Computed values

titanium nitride (TiN) (space group Fm-3m), atomic nitrogen adsorbed on the (100) surface, unreconstructed, with the step along [010], on the vicinal (501) surface with terraces 10.5 Å wide, one N per 8.4 Å of step, with N at the step, bonded to 1 N of the terrace, 1 Ti of the step's foot and 1 Ti of the terrace by DFT-PBEsol => vertical position with respect to the bulk-terminated step edge (positive upward) -0.93 Å, in-plane offset Δx from the unrelaxed step edge in the step-down direction 3.70 Å, minimum N-N distance 1.38 Å